First-principles data

Formula; Space group; Case; Functional; Remark; Result
Mn_3 cluster on the clean Ti-terminated TiN(111) surface; -; most favorable adsorption geometry found, cluster unreacted with the surface; DFT (PBEsol); "the same calculation in r2SCAN+rVV10 missed its lab check; the slab's magnetism may be an artefact"; "−E_form per atom of the adsorbed cluster, relative to isolated adatoms (positive = stable) 0.35 eV; E_detach (one atom to an isolated adatom) 0.72 eV; mean adsorption energy per atom relative to free atoms (positive = exothermic) 3.81 eV"
an adatom of Mo on free-standing monolayer MoS2 (2H) under 4% biaxial tension; -; -; HSE06 hybrid DFT; a charge is only barely stable; "lowest-energy charge state for a mid-gap Fermi level 1 e; upper end of the range of stable charges 1 e; lowest thermodynamically stable charge state -1 e"
isolated Mo atom on suspended defect-free single-layer 2H-WSe2, strained 6% biaxially in tension; -; -; rev-vdW-DF2 on r2SCAN+rVV10 geometries; "not checked against measurements; may not be converged; a trap on the path costs more to leave; this method shows no barrier at that structure"; penetration barrier through the sheet from the landing site -0.05 eV
gas-phase reaction Si(CH3)3(N(C(CH3)(NCH3))(CH3)) → CH3NC(CH3)NCH2 + SiH(CH3)3; -; -; PBE0-D3(BJ); not checked against measurements; "molar enthalpy of reaction at 298 K 188.1 kJ/mol; ΔS_rxn (298 K, 1 bar) 180 J/(mol K)"
monoclinic HfO2; P21/c; Co on Hf's site, charge -1, spin 2, about C1 symmetry, nucleus: Co with 5 O at 1.92 to 2.26 Å, part of the defect and with the most spin; HSE06 hybrid DFT; "transition-metal guests' couplings missed their lab check; the orbital term is left out, and may be large"; "principal component of A(⁵⁹Co) with the smallest absolute value -85.2 MHz; ⁵⁹Co principal hyperfine coupling constant (second largest in magnitude) -179 MHz; ⁵⁹Co principal hyperfine coupling constant of largest magnitude -246 MHz; cobalt-59 Fermi contact coupling due to core polarisation -208 MHz"
thermal ALD of Ir on Ir(111) from Ir(C2H4)2Cp, then H2O2; -; doses: 10 Pa for 2 s then 100 Pa for 10 s, with 5 s purges; a mean-field microkinetic model on optB88-vdW//rev-vdW-DF2 (worse than guessing on published processes); "this model missed its lab check; the model has no sink for the precursor's carbon, so any that stays limits growth; self-limited growth"; net Ir GPC at 300 °C 1.1 atoms/nm²
parallel two-layer InSe with the top layer sliding from BccB to CaaC over an AbbA bottom layer; -; P_⊥ = 2 GPa, sites bottom → top, anions uppercase; r2SCAN+rVV10; this method missed its lab check; domain wall width w_shear (FK model) 2.43 nm
the reaction acac* → CH3CCHC(CH3)O* + O* on Al/Sc-terminated Al3Sc(111); -; acac: acetylacetonate; rev-vdW-DF2; -; "C-O separation at the saddle point for the dissociating bond 1.76 Å; ν‡ (magnitude of the imaginary frequency, fixed slab) 355 cm^-1; Bader charge on the adsorbate in the transition state (net) -2.55 e; zero-point energy correction to the forward activation energy -0.07 eV"
zinc-blende GaAs; F-43m; vanadium (V, which isn't a vacancy) on Ga's site, net spin 2 μB at charge 0 and 3 μB at charge -1; HISS; such values missed their lab check; "E_em for electron capture at q = 0 (vertical, if radiative) 0.40 eV; E_opt (vertical), electron photoionization to the conduction band from charge -1 0.77 eV; vertical emission energy for recombination of a valence band hole with the defect in charge state -1 0.95 eV; vertical photoionisation energy for hole release from charge state 0 1.32 eV"
silanol-terminated SiO2 (α-cristobalite, (101) face) with 4.9 single ≡Si–OH sites per nm²; -; "surface O atom (bonded to H, and to Ga of the adsorbate; accepting an H bond from O; 1.2 Å above the adsorbate-free surface's top heavy atom) beside reacted GaMe (split into GaHO (with OH from the slab, with no bond to the surface) and CH3 (on Si)), adsorption density 0.61 nm⁻²"; r2SCAN on r2SCAN+rVV10 geometries; other products may be lower; "net Bader charge of the oxygen atom in the ground state -1.29 e; Bader charge on O in the core-hole state, including the charge of the hole -0.80 e"
TaSi2; P6222; Zn migration by the vacancy mechanism, on Si's site, paired with a vacancy of Si, rich limits set by the pure elements or spontaneous vacancies, ignoring other compounds; PBEsol on r2SCAN geometries; "the same calculation in r2SCAN missed its lab check; diffusion in real samples may be far faster"; "diffusion activation energy at the equilibrium vacancy concentration under Ta-rich conditions 2.31 eV; diffusion activation energy at the equilibrium vacancy concentration under Si-rich conditions 3.18 eV"
pristine Pt(111); -; "H2O adsorbed on a full inhibitor layer of (dimethylamino)trimethylsilane (bound by SiMe3(NMe2) → SiC5H14N* + ½ H2; 1.8 per nm²), 1.67 nm² supercell, gas pressure 10 Pa"; transition-state theory on rev-vdW-DF2//r2SCAN+rVV10; r2SCAN+rVV10 missed its lab check on layers' densities and losses; log10(equilibrium coverage) of the molecularly adsorbed species at 250 °C, as a fraction of sites and with reactions neglected -8.2